First-principles data

TaN (tantalum mononitride) (P$\bar{6}$m2), vacancy-mediated migration of Be, replacing tantalum, with a tantalum-site vacancy as its partner by r²SCAN (remark: a structure wasn't relaxed in its final electronic state) -> Bader charge on Be at the saddle point 1.65 e, Be magnetic moment at the saddle point 0.01 μ_B, relaxation volume at the saddle point -2.3 Å^3, minimum Be-N distance at the transition state 1.68 Å
Ir (Fm-3m), cleavage through a sheet of Be on Ir sites in the (111) plane, 3.91 Be per nm² or 1 per 4 primitive cells of the plane, neutral cell, cut between atomic planes 2.22 Å apart, with Be in the crystal before cleaving by r²SCAN -> net Bader charge of beryllium 1.62 e, shortest Be-Ir interatomic distance 2.678 Å, elongation along the sheet normal -0.05 Å